{"compound": "Al₂ZrO₅", "space_group": "#63", "method": "r2SCAN", "calculated density [g/cm³]": 4.19, "E_hull (compound itself excluded from the hull) [meV atom⁻¹]": 108, "atomisation energy per atom [eV/atom]": 6.75}
{"compound": "Sr₇RhRu₈F₄₈", "space_group": "#1", "method": "HSE06", "theoretical E_g [eV]": 2.36}
{"compound": "MgCu₈", "space_group": "#139", "method": "r2SCAN", "enthalpy of formation [eV/atom]": -0.01}
{"compound": "LuAgS2", "space_group": "I41/amd", "system": "(100) surface", "method": "r²SCAN+rVV10", "surface energy per unit area [J m⁻²]": 0.69}
{"compound": "(1 1 2) LaZn₂Al₂ surface", "space_group": "#139", "method": "r2SCAN", "surface energy per unit area [J m⁻²]": 1.18}
{"compound": "schafarzikite-type ZnSb₂O₄", "method": "HSE06", "enthalpy of formation [eV/atom]": -1.35}
{"compound": "NbWS₄", "space_group": "#6", "method": "r²SCAN+rVV10", "net magnetic moment μ [μ_B/atom]": 0.00}
{"compound": "(1 1 -2) ordered Hf₂.₅Zr₀.₅N₂ surface", "space_group": "#12", "method": "r2SCAN", "E_vac − E_F [eV]": 3.18}
{"compound": "CoAl₄", "space_group": "#65", "method": "MS2", "calculated density [g/cm³]": 3.69, "electronic DOS g(E_F) [per eV per atom]": 0.20}
{"compound": "PbSnTe₂", "space_group": "#123", "method": "G0W0@r²SCAN", "theoretical E_g^QP (G₀W₀) [eV]": 0.30}
{"compound": "(11-20) rhombohedral Sb surface", "space_group": "#166", "method": "r²SCAN+D4", "remark": "perhaps lowered by a distortion", "surface energy per unit area [J m⁻²]": 0.59}
{"compound": "(0 1 0) Ir₆Zn₅Si surface", "space_group": "#71", "system": "slab: large", "method": "RPBE", "chlorine adsorption energy calculated with the RPBE functional [eV]": -1.59, "ΔE_ads(OH) at the RPBE level [eV]": -0.77, "energy of adsorption of Cl minus that of OH using the Hammer–Hansen–Nørskov revised PBE (RPBE) functional [eV]": -0.81}
{"compound": "Hf₃Ni₂Si₃", "space_group": "#63", "method": "LDA", "net magnetic moment μ [μ_B/atom]": 0.00}
{"compound": "TbIrIn", "space_group": "#189", "method": "r2SCAN", "atomic volume [A^3/atom]": 21.3}
{"compound": "Hf₄Ru₁₂C₃", "space_group": "#123", "method": "r2SCAN", "enthalpy of formation [eV/atom]": -0.37}
{"compound": "(0 0 1) Rb₂Ba₆Sb₅HO surface", "space_group": "#140", "method": "r2SCAN", "remark": "may be polar", "surface energy per unit area [J m⁻²]": 0.42}
{"compound": "TbTiTaO₆", "space_group": "#33", "method": "HSE06", "remark": "4f levels left out", "theoretical E_g [eV]": 4.89}
{"compound": "(1 1 0) Ta₃S₂ surface", "space_group": "#139", "method": "r²SCAN+D4", "E_vac − E_F [eV]": 3.96}
{"compound": "Co₈Ir", "space_group": "#139", "method": "r2SCAN", "shear modulus of elasticity [GPa]": 104, "elastic modulus (E) [GPa]": 268}
{"compound": "Ca4TiSn3Si4O20", "space_group": "P-1", "method": "HSE06", "theoretical E_g [eV]": 5.19}
{"compound": "ordered In₀.₂₅Ga₀.₇₅Te", "space_group": "#186", "method": "r²SCAN+rVV10", "net magnetic moment μ [μ_B/atom]": 0.00}
{"compound": "Ca₃SnSe₄", "space_group": "#123", "method": "r²SCAN+rVV10", "net magnetic moment μ [μ_B/atom]": 0.00}
{"compound": "(11-28) Zr₂NiAs₂ surface", "space_group": "#194", "system": "treated as non-magnetic", "method": "r2SCAN", "surface energy per unit area [J m⁻²]": 1.44}
{"compound": "CaMgAu₅", "space_group": "#119", "method": "r2SCAN", "atomic volume [A^3/atom]": 19.4}
{"compound": "NbSe₂Cl₂", "space_group": "#2", "system": "As_Se center", "method": "the study of a defect (r²SCAN+rVV10, against HSE06's band edges)", "defect formation enthalpy at mid-gap E_F under the growth conditions most favourable to the defect [eV]": 0.58}
{"compound": "CaSnO₃", "space_group": "#62", "method": "the study of doping limits (r²SCAN, against HSE06's band edges)", "n-type doping limit below the CBM [eV]": -0.32, "p-type Fermi level limit above E_v [eV]": 1.47}
{"compound": "TaMo2Be2", "space_group": "P4/mbm", "method": "r2SCAN", "atomic volume [A^3/atom]": 12.9}
{"compound": "NiAs-type NiBi", "method": "r2SCAN", "remark": "with spin-orbit coupling", "E_hull (compound itself excluded from the hull) [meV atom⁻¹]": 92}
{"compound": "(1 0 1) PbLu₂O₂ surface", "space_group": "#139", "method": "r2SCAN", "E_vac − E_F [eV]": 2.61}
{"compound": "ScWB₃", "space_group": "#63", "method": "r2SCAN", "atomic volume [A^3/atom]": 9.9}
{"compound": "DyCo4In", "space_group": "F-43m", "method": "r2SCAN", "atomic volume [A^3/atom]": 14.7}
{"compound": "Hf₆C₅O", "space_group": "#12", "method": "r2SCAN", "enthalpy of formation [eV/atom]": -1.42}